DFT results

## rorisite (CaFCl)
AM05 results
lowest q = 0 optical phonon frequency ν_opt (minus sign if imaginary): 135.7 1/cm

## copper(II) oxide (P4₂/mmc), ε_biax = +1.5% in the (001) plane, all other strains zero
DFT-PBE results
lowest q = 0 optical phonon frequency ν_opt (minus sign if imaginary): 174.4 1/cm

## ordered InP₀.₅As₀.₅ (P4̄m2), ε_biax = +2% in the (110) plane, all other strains zero
DFT-PBE results
lowest q = 0 optical phonon frequency ν_opt (minus sign if imaginary): 56.58 1/cm

## ordered MoSe₁.₇₅Te₀.₂₅ (Pm)
GFN1-xTB (tight binding) results
remark: doubtful: it relaxed to a cell whose proportions differ from the given one's by over 8%
lowest q = 0 optical phonon frequency ν_opt (minus sign if imaginary): 26.07 1/cm

## ordered Sn₀.₅Si₀.₅O₂ (P2₁)
MACE-MPA-0+D3(BJ) (machine-learned potential) results
lowest q = 0 optical phonon frequency ν_opt (minus sign if imaginary): 82.37 1/cm

## Ca3SbN (Pm-3m), -2% uniaxial strain along [110]
DFT-PBE results
lowest q = 0 optical phonon frequency ν_opt (minus sign if imaginary): 102.8 1/cm

## ordered AlP₀.₅Sb₀.₅ (P3m1)
DFT (r2SCAN) results
lowest q = 0 optical phonon frequency ν_opt (minus sign if imaginary): 76.17 1/cm

## ordered SrZr₀.₅Ti₀.₅O₃ (I4/m)
DFT-PBEsol results
lowest q = 0 optical phonon frequency ν_opt (minus sign if imaginary): -31.99 1/cm
mean high-frequency relative permittivity: 5.387
polarization-averaged long-wavelength refractive index: 2.321
linear birefringence (e-ray index minus o-ray index): 0.019